CsRbNa2I4 (P2/m) by r²SCAN+rVV10 shifted to the HSE06 gap -> energy at which direct absorption first reaches 1 per micrometre 4.69 eV, calculated excess of the optical onset over the energy gap 0.03 eV, energy at which direct absorption first reaches 10 per micrometre 5.56 eV, direct-transition absorption coefficient α(589 nm) 0.00 per μm, ideal PCE at 0.5 μm absorber thickness (direct transitions only) 0.0 %
monoclinic rubidium cobalt vanadium chloride RbCoVCl6 (C2, monoclinic) by r²SCAN+U+rVV10 shifted to the HSE06 gap -> energy at which direct absorption first reaches 1 per micrometre 3.22 eV, calculated excess of the optical onset over the energy gap 0.27 eV, energy at which direct absorption first reaches 10 per micrometre 5.56 eV, direct-transition absorption coefficient α(589 nm) 0.00 per μm, ideal PCE at 0.5 μm absorber thickness (direct transitions only) 1.4 %